First-principles data

* wurtzite CoO(0001) with 5.7 bridging OH per nm² (a model of cobalt's native oxide), reaction Ru(tmm)(CO)3 → C7H5O3Ru* + H* (by C-H scission, and then H2O leaves to the gas; Ru(tmm)(CO)3 = tricarbonyl(trimethylenemethane)ruthenium) at a full inhibitor layer of aniline (bound by aniline + OH* → C6H6N* + H2O; 3.6 per nm²), 1.40 nm² cell, gas at 10 Pa: transition-state theory on r2SCAN+rVV10 (remark: not checked against measurements; an upper limit; assumes that the by-product leaves freely; from a constrained structure, not a true saddle; other bonds change too; the final products' energy is unknown; the product isn't quite the equation's; with estimated vibrations) log10 of the net rate per site in s⁻¹, ignoring competing reactions (150 °C) -15.1, log10 of the net rate per site in s⁻¹, ignoring competing reactions (250 °C) -12.4, log10 of the net rate per site in s⁻¹, ignoring competing reactions (350 °C) -10.5
* amorphous SiO2 with 4.1 OH per nm², carrying the product of O-H* + Ru(acac)2(CO)2 → O-Ru(acac)(CO)2* + Hacac, reaction Ru(acac)(CO)2* + H2 → RuH(CO)2* + Hacac, 1.45 nm² cell, gas at 10 Pa: transition-state theory on HSE06-D3(BJ)//r2SCAN+rVV10 (remark: not checked against measurements; one patch of a glass that a learned potential made; the precursor's own reaction is doubtful; the slab has a lower form) log10 of the net rate per site in s⁻¹, ignoring competing reactions (150 °C) -0.6, log10 of the net rate per site in s⁻¹, ignoring competing reactions (250 °C) -0.1, log10 of the net rate per site in s⁻¹, ignoring competing reactions (350 °C) 0.2, log10 of the net rate per site in s⁻¹, ignoring competing reactions (450 °C) 0.4
* bare (100) face of TiN, reaction HfCl4 → HfCl3* + Cl* at a full inhibitor layer of ethanol (bound by EtOH → C2H5O* + ½ H2; 6.7 per nm²), cell footprint 1.78 nm², gas pressure set to 10 Pa: transition-state theory on rev-vdW-DF2//r2SCAN+rVV10 (remark: not checked against measurements; from a constrained structure, not a true saddle; the top is only an upper limit; the top may be a constrained point on the way into the layer; with estimated vibrations) log10 of the net rate per site in s⁻¹, ignoring competing reactions (150 °C) -15.2, log10 of the net rate per site in s⁻¹, ignoring competing reactions (250 °C) -12.5
* bare Ru(0001), reaction [C6H5S]* + Hf(NMe2)4 → NMe2* + [C6H5S]Hf(NMe2)3* (Hf(NMe2)4 = tetrakis(dimethylamido)hafnium) at a full inhibitor layer of benzenethiol (bound by PhSH → C6H5S* + ½ H2; 1.9 per nm²), 1.57 nm² cell, gas at 10 Pa: transition-state theory on optB88-vdW//r2SCAN+rVV10 (remark: not checked against measurements; from a constrained structure, not a true saddle; the product can fall back, so it assumes a further step that takes 1 s; with estimated vibrations) log10 of the net rate per site in s⁻¹, ignoring competing reactions (150 °C) -16.7, log10 of the net rate per site in s⁻¹, ignoring competing reactions (250 °C) -17.3, log10 of the net rate per site in s⁻¹, ignoring competing reactions (350 °C) -17.7